With r2SCAN, we obtain for an In atom (bonded to 5 O; 2.81 Å from the defect) at interstitial H (charge -1; as a hydroxyl; nearest metals In at 2.5 Å, In at 2.6 Å, In at 2.8 Å, In at 2.8 Å and Zn at 3.4 Å) in In-Ga-Zn oxide (amorphous, 10:1:1 metal atomic ratio) (remark: such values missed their lab check, which had only other elements; a learned potential made the glass; it may ionize in a larger cell; metals trap two of the electrons, and in HSE06 such forms are almost never as stable as charge +1) a ¹¹⁵In quadrupolar coupling constant C_Q of -343 MHz and an asymmetry η$_Q$ of the quadrupole coupling tensor of 0.63.

Calculations on an In atom (bonded to 5 O; 3.20 Å from the defect) at interstitial H (charge +1; as a hydroxyl; nearest metals Ga at 2.4 Å, In at 2.7 Å, Ga at 2.8 Å, Ga at 3.0 Å and In at 3.2 Å) in amorphous ternary oxide containing indium and gallium in a mole ratio of 2 to 1 with HSE06 on r²SCAN geometries (remark: such values missed their lab check, which had only other elements; a learned potential made the glass) yield a ¹¹⁵In quadrupolar coupling constant C_Q of -228 MHz.

With LAK on r²SCAN geometries, we obtain for an In atom (neighbours O at 2.04, 2.14, 2.18, 2.19 and 2.20 Å; nearest metal In at 3.23 Å; 2.89 Å from the defect) at interstitial H (charge +1; as a hydroxyl; nearest metals In at 2.5 Å, In at 2.5 Å, In at 2.7 Å, In at 2.8 Å and In at 2.9 Å) in am-In$_2$O$_3$ (remark: such values missed their lab check, which had only other elements; a learned potential made the glass) a ¹¹⁵In quadrupolar coupling constant C_Q of 284 MHz and an asymmetry η$_Q$ of the quadrupole coupling tensor of 0.55.

Calculations on an In atom (bonded to 6 O; 2.80 Å from the defect) at interstitial H (charge +1; as a hydroxyl; nearest metals Zn at 2.3 Å, In at 2.6 Å, In at 2.7 Å, In at 2.8 Å and In at 2.8 Å) in amorphous In-Zn oxide (In:Zn = 2:1) with LAK on r²SCAN geometries (remark: such values missed their lab check, which had only other elements; a learned potential made the glass) yield a ¹¹⁵In quadrupolar coupling constant C_Q of 200 MHz.

With HSE06 on r²SCAN geometries, we obtain for an In atom (bonded to 5 O; to 6 O without the defect; 2.45 Å from the defect) at an O vacancy (charge 0; the missing O was bonded to 3 In and 1 Ga; nearest metals In at 1.9 Å, In at 2.0 Å, In at 2.5 Å, Ga at 2.5 Å and Ga at 2.9 Å) in amorphous InGaZnO4 (remark: such values missed their lab check, which had only other elements; a learned potential made the glass) a ¹¹⁵In quadrupolar coupling constant C_Q of -150 MHz.

With HSE06 on r²SCAN geometries, we obtain for an In atom (bonded to 4 O and 1 H; to 4 O without the defect; 1.98 Å from the defect) at interstitial H (charge -1; as H on metal; nearest metals Zn at 1.7 Å, In at 2.0 Å, Ga at 2.9 Å, Zn at 2.9 Å and Zn at 3.2 Å) in In-Ga-Zn oxide (amorphous, 3:1:2 metal atomic ratio) (remark: such values missed their lab check, which had only other elements; a learned potential made the glass; usually not the lowest form at this charge) a ¹¹⁵In quadrupolar coupling constant C_Q of -215 MHz.

With r2SCAN, we obtain for an In atom (bonded to 6 O at 2.03 to 2.36 Å) in amorphous ternary oxide containing indium and gallium in a mole ratio of 1 to 1 (melt-quench model no. 2, without defects) (remark: such values missed their lab check, which had only other elements; a learned potential made the glass; the sign means little, as η is near 1) a ¹¹⁵In quadrupolar coupling constant C_Q of -256 MHz and an asymmetry η$_Q$ of the quadrupole coupling tensor of 0.98.

Calculations on an In atom (bonded to 5 O; 3.88 Å from the defect) at interstitial H (charge -1; as a hydroxyl; nearest metals Ga at 2.3 Å, Zn at 2.5 Å, Ga at 2.6 Å, In at 2.8 Å and In at 2.8 Å) in In-Ga-Zn oxide (amorphous, 3:2:1 metal atomic ratio) with r2SCAN (remark: such values missed their lab check, which had only other elements; a learned potential made the glass; metals trap two of the electrons, and in HSE06 such forms are almost never as stable as charge +1; includes a lasting rearrangement of the glass) yield a ¹¹⁵In quadrupolar coupling constant C_Q of 162 MHz and an asymmetry η$_Q$ of the quadrupole coupling tensor of 0.38.